| Formula | Space group | Case | Functional | Result |
|---|---|---|---|---|
| N1 Nb8 | P4₂/mnm | - | DFT (r2SCAN) | DOS within ~0.4 eV of EF 0.858 states/eV per atom |
| Al3 La12 Mg1 | P4/mmm | neutral magnesium on the lanthanum site (site 1 of 5), 32-atom cell | DFT-PBEsol | DOS within ~0.4 eV of EF 1.176 states/eV per atom |
| Al11 La1 Pd1 | C2/m | copper-for-palladium substitution, 1 in 4 | hybrid DFT (HSE06) | DOS within ~0.4 eV of EF 0.378 states/eV per atom |
| Ge1 Pb1 Si5 Sn1 | Cm | neutral tin on the silicon site (site 3 of 3), 32-atom cell | rev-vdW-DF2 | DOS within ~0.4 eV of EF 0.076 states/eV per atom |
| Ge1 Si3 W2 | P2₁/m | neutral vacancy on the tungsten sublattice (next to 2 Ge and 8 Si), 24-atom cell | DFT-PBEsol | DOS within ~0.4 eV of EF 0.152 states/eV per atom |
| Co2 Cs1 Se2 | I4/mmm | zinc-for-cobalt substitution, 25% Zn | WC | DOS within ~0.4 eV of EF 0.660 states/eV per atom |
| TiNb3Co7Cu | R3m | Li substituting for Cu, 1 in 4 | DFT-PBEsol | DOS within ~0.4 eV of EF 1.410 states/eV per atom |
| CoNiAgCu | Pmm2 | Pd substituting for Ag, 1 in 8 | DFT (r2SCAN) | DOS within ~0.4 eV of EF 0.682 states/eV per atom; spin polarization around the Fermi energy -55.67 %; net spin magnetic moment per cell 19.97 μ_B; largest local magnetic moment (spin contribution) 2.067 μ_B |